Compound; Symmetry; Case; Functional; Result
moganite (silicon dioxide); -; P-on-Si substitution (P_Si), site 8f at 0.17 0.25 0.15; r²SCAN with HSE06 band edges; "zero phonon line (hole capture at charge -1) 5.84 eV; relaxation energy (hole capture at charge -1) 1.83 eV; mean phonon energy (hole capture at charge -1) 79 meV; lower bound on the Huang Rhys factor (hole capture at charge -1) 23.2; classical barrier to nonradiative capture (hole capture at charge -1) 2.21 eV; emission peak if radiative (hole capture at charge -1) 4.01 eV"
ceria (cerium(IV) oxide); Fm-3m, No. 225; neutral Ce vacancy (V_Ce), Ce-rich; r2SCAN; formation energy 15.6 eV
(111)-oriented V6GaSi surface; Pm-3, No. 200; top layer Si, then 3 V; r2SCAN; work function 4.2 eV
GdTi0.625Al0.375O3; Pnma; random alloy; r²SCAN+U; "mean sizes of spin moments in atomic spheres (Gd) 6.84 μB; mean sizes of spin moments in atomic spheres (Ti) 0.65 μB"